With HSE06 ΔSCF on r2SCAN+rVV10 geometries, we obtain for an N atom (in C12H33HfN4; bonded to 2 C and Hf; one of 3 alike) of reacted Hf(NEtMe)4 (turned into C12H33HfN4 (with H from the slab, on O)) on β-Si3N4(0001) surface with 6.0 OH and 6.0 NH groups per nm² (coverage 0.67 per nm²) (remark: its lab check passed, but had no case like this; the surface is metastable, as it has a lower form; other products may be lower) a core-level N 1s binding energy (from the vacuum level of the adsorbate-free surface, calibrated to one measured line) of 403.17 eV and a core-level N 1s binding-energy shift (relative to the substrate's own line) of 0.27 eV.